formula & space group & case & method & remark & result \\
\hline
Cs₂ZrCl₆ (caesium zirconium chloride) & Fm3̄m & - & r2SCAN+rVV10 & - & net spin moment 0.00 μB per atom \\
iron palladium selenide (Fe₇PdSe₁₆) & R3̄ & (213̄1) surface plane & r²SCAN & - & specific surface energy 0.61 J m⁻² \\
intermetallic PuTa₂Ru₃ & P4/mmm & - & r²SCAN & - & largest atomic magnetic moment 4.87 Bohr magnetons; volume magnetization μ_0M 0.00 T; magnitude of the spin polarisation P at the Fermi energy 0.00 %; E(lowest non-FM order) − E(FM) -21 meV per magnetic atom \\
zirconium nickel silicide (ZrNi₃Si₂) & C2/m & (100) surface plane & r²SCAN & on the first side of (100), next to Ni and Zr & dissociative chemisorption energy of H₂O with fragments on neighbouring sites at the r²SCAN level -2.66 eV \\